As measured, PbS (Fm-3m) has a shear modulus of 31.9 GPa (galena, single crystal, 298 K), a Young's modulus of 84 GPa (cubic, polycrystal, 293 K), a C11 of 126 GPa (cubic, single crystal, 298 K), a C12 of 29.8 GPa (300 K) and a C44 of 25 GPa (galena, single crystal, 298 K). PBEsol predicts that galena (lead(II) sulfide) [Fm-3m] has a Hill-averaged shear modulus GH of 33.26 GPa, a Young's modulus E in the Hill approximation of 84.28 GPa, a C11 of 149.3 GPa, a C12 of 15.83 GPa and a C44 of 20.02 GPa.

Measurements on S (Fddd) find a Young's modulus of 19.5 GPa. Measurements on S (orthorhombic, Fddd) find a shear modulus of 5.3 GPa (single crystal, 298 K, isotropic aggregate value). PET-MAD-S 1.6+D3(BJ) (machine-learned potential) predicts that sulphur [P3_121] has a Hill-averaged shear modulus GH of 7.15 GPa, a Young's modulus E in the Hill approximation of 18.38 GPa, a C11 of 12.90 GPa, a C12 of 4.81 GPa, a C13 of 9.32 GPa and a C33 of 105.3 GPa.

MACE-MPA-0 (machine-learned potential) predicts that NbS6SbSr [P312] has a Hill-averaged shear modulus GH of 10.59 GPa, a Young's modulus E in the Hill approximation of 29.27 GPa, a C11 of 79.51 GPa, a C12 of 46.82 GPa, a C13 of 27.89 GPa and a C33 of 41.13 GPa.

PET-OMat-S (machine-learned potential) gives AsCdClMg [P3m1] a Hill-averaged shear modulus GH of 9.97 GPa, a Young's modulus E in the Hill approximation of 26.87 GPa, a C11 of 47.55 GPa, a C12 of 34.16 GPa, a C13 of 16.26 GPa and a C33 of 41.19 GPa.

PBE predicts that CaO2SeTi [P4/mmm] has a Hill-averaged shear modulus GH of 62.91 GPa, a Young's modulus E in the Hill approximation of 157.5 GPa, a C11 of 279.0 GPa, a C12 of 111.1 GPa and a C13 of 29.49 GPa.

PET-OMat-S (machine-learned potential) gives Co2IrTa [P4/mmm] a Hill-averaged shear modulus GH of 154.9 GPa, a Young's modulus E in the Hill approximation of 387.1 GPa, a C11 of 417.5 GPa, a C12 of 224.0 GPa, a C13 of 163.2 GPa and a C33 of 390.9 GPa.

MACE-MPA-0 (machine-learned potential) predicts that CdMg2Te5Zn2 [Imm2] has a Hill-averaged shear modulus GH of 14.80 GPa, a Young's modulus E in the Hill approximation of 39.37 GPa, a Hill-averaged Poisson ratio of 0.330, a vL (polycrystal) of 3.532 km s⁻¹, a transverse sound velocity vt of the polycrystalline aggregate of 1.779 km s⁻¹ and an elastic Debye temperature θD of 185.1 K.

PBE gives Ga4PAs3 [Pmm2] a Hill-averaged shear modulus GH of 42.07 GPa, a Young's modulus E in the Hill approximation of 104.3 GPa, a Hill-averaged Poisson ratio of 0.239, an empirically estimated Vickers hardness of 6.353 GPa and a vL (polycrystal) of 5.074 km s⁻¹.

MACE-MPA-0 (machine-learned potential) predicts that NbTi2O6 [C222] has a Hill-averaged shear modulus GH of 11.00 GPa, a Young's modulus E in the Hill approximation of 31.30 GPa, a Hill-averaged Poisson ratio of 0.422, a vL (polycrystal) of 5.821 km s⁻¹, a transverse sound velocity vt of the polycrystalline aggregate of 2.132 km s⁻¹ and an elastic Debye temperature θD of 258.4 K.

MACE-MPA-0 (machine-learned potential) predicts that Al2LaO6Sc [P-3m1] has a Hill-averaged shear modulus GH of 63.41 GPa, a Young's modulus E in the Hill approximation of 167.2 GPa, a C11 of 192.2 GPa, a C12 of 114.1 GPa, a C13 of 134.7 GPa and a C33 of 258.8 GPa.

CHGNet 0.3.0 (machine-learned potential) predicts that CsF3Hf [Pm-3m] has a Hill-averaged shear modulus GH of 23.92 GPa, a Young's modulus E in the Hill approximation of 63.23 GPa, a C11 of 101.2 GPa, a C12 of 37.87 GPa, a C44 of 19.80 GPa and a Hill-averaged Poisson ratio of 0.321.

SevenNet-0 (machine-learned potential) predicts that Li2Na2SeTe [R3m] has a Hill-averaged shear modulus GH of 8.69 GPa, a Young's modulus E in the Hill approximation of 23.07 GPa, a C11 of 32.08 GPa, a C12 of 16.72 GPa, a C13 of 17.91 GPa and a C33 of 31.34 GPa.

PET-OMAD-S (machine-learned potential) predicts that Ag6SbSi [Pmm2] has a Hill-averaged shear modulus GH of 20.08 GPa and a Young's modulus E in the Hill approximation of 56.37 GPa.

PET-OMAD-S (machine-learned potential) gives AlN4WZr2 [Cm] a Hill-averaged shear modulus GH of 105.8 GPa, a Young's modulus E in the Hill approximation of 277.0 GPa, a Hill-averaged Poisson ratio of 0.309, a vL (polycrystal) of 6.696 km s⁻¹, a transverse sound velocity vt of the polycrystalline aggregate of 3.519 km s⁻¹ and an elastic Debye temperature θD of 528.2 K.

In the lab, Se (P3121) shows a shear modulus of 9 GPa, a Young's modulus of 23.4 GPa (trigonal, isotropic value calculated from elastic data), a C11 of 18.7 GPa (hexagonal, single crystal, 300 K), a C12 of 7.1 GPa (hexagonal, single crystal, 300 K) and a C13 of 26.2 GPa (hexagonal, single crystal, 300 K). r²SCAN+rVV10 predicts that selenium [P3_121] has a Hill-averaged shear modulus GH of 11.36 GPa, a Young's modulus E in the Hill approximation of 28.82 GPa, a C11 of 22.61 GPa, a C12 of 8.48 GPa and a C13 of 21.40 GPa.

PW91 predicts that silver(I) selenide [Fm-3m] has a Hill-averaged shear modulus GH of 4.27 GPa, a Young's modulus E in the Hill approximation of 12.53 GPa, a C11 of 64.73 GPa, a C12 of 59.05 GPa, a C44 of 5.62 GPa and a Hill-averaged Poisson ratio of 0.466.